Simulation summary

Formula; Case; Method; new oxygen–hydrogen bond length in the product [Å]
α-quartz SiO2(0001) with 9.7 geminal silanols per nm²; "etch step (*O)SiF3 + HF(g) + iPrOH(g) → *OH + CH3(CH(CH3)(OH))(g) + SiF4(g) (HF breaking the last Si-O back bond, with iPrOH as the proton's relay; once the site has reacted with 1 HF), 1.44 nm² cell"; r²SCAN+rVV10; 0.98